Formula & System & Functional & Remark & ν at 50% cumulative κL [THz] & Cutoff phonon mean free path for 50% accumulation of κ_lat [nm] \\
\hline
diamond (C) & Fe in an interstitial position (Fe_i), neutral defect with 2 unpaired electrons, concentration 1 × 10²⁰ cm⁻³, T = 300 K, RTA & HSE06 (partly with r²SCAN force constants) + T-matrix and Boltzmann transport & the same calculation in r2SCAN missed its lab check; leaves out scattering by the defect's spin or reorientation; from a small supercell, whose images affect the defect strongly & 3.3 & 2000 \\
zinc-blende Ge0.5Si0.5 & substitutional Cr impurity at the Si site (Cr_Si), ordered model, charge state 0, 2 unpaired spins, defect density 1e20 cm^-3, relaxation time approximation at 300 K & r²SCAN + T-matrix and Boltzmann transport & this method missed its lab check; leaves out scattering by the defect's spin or reorientation; the real, disordered material conducts heat much less well & 1.5 & 720 \\
zinc-blende AlAs & substitutional C impurity at the Al site (C_Al), -1 charge state, 1 × 10²⁰ defects per cm³, at 300 K within the relaxation time approximation, excluding scattering by free carriers & HSE06 (partly with r²SCAN force constants) + T-matrix and Boltzmann transport & the same calculation in r2SCAN missed its lab check on dopants that give free carriers; the defect's scattering is probably a little low; from a small supercell, whose images affect the defect strongly; the force constants are rough & 1.9 & 150 \\
corundum (Al2O3) & substitutional In impurity at the Al site (In_Al), RTA at 300 K, 1×10²⁰ cm⁻³ defects in the -2 charge state, In displaced from the lattice site on relaxation, without phonon–carrier scattering & PBEsol (partly with r²SCAN force constants) + T-matrix and Boltzmann transport & the same calculation in r2SCAN missed its lab check on dopants that give free carriers; the defect's scattering is probably a little low; may not be converged in the phonon mesh & 4.6 & 33 \\